Simulation summary

Q: What does PBEsol, with HSE06's band energies give for Ga1 In1 Te3 (space group Cc, monoclinic)?
A: The size of the Seebeck coefficient with 10¹⁸ holes per cm³, by that model is 370 μV/K, the holes' density-of-states mass on HSE06's bands is 0.41 mₑ, the weighted electron mobility, the mobility times the density-of-states mass to the power 3/2 is 99 cm²/(V s), the weighted hole mobility, the mobility times the density-of-states mass to the power 3/2 is 42 cm²/(V s) and the ambipolar mobility is 173.7 cm²/(V s).